LaCu6P2 (space group P4/mmm, tetragonal); PBEsol, Reuss's bound at 300 K; Reuss bulk modulus at 300 K by PBEsol: 111 GPa
Th5Bi3Sb (space group P63/mcm); PBEsol, Reuss's bound at 300 K; Reuss bulk modulus at 300 K by PBEsol: 80.4 GPa
CaLaAlO4 (space group I4mm, tetragonal); PBEsol, Reuss's bound at 300 K; Reuss bulk modulus at 300 K by PBEsol: 158 GPa
Ag2Al (space group Pnma, orthorhombic); PBEsol, Reuss's bound at 300 K; Reuss bulk modulus at 300 K by PBEsol: 105.4 GPa